Calculated properties

r2SCAN+rVV10 gives HfCl4 adsorbed on a full inhibitor layer of acetic acid (bound by AcOH → C2H3O* + O* + ½ H2; 3.9 per nm²), less one molecule per cell, on bare Mo(110) (1.54 nm² cell) a closest approach of the molecule's Cl to any surface Mo atom of 2.53 Å, a smallest separation between an Hf atom of the molecule and an O atom of an inhibitor of 2.06 Å, a vertical distance of the precursor's Hf above the undisturbed layer's highest heavy atom of -0.4 Å and a net Bader charge of the adsorbed molecule of -0.14 e.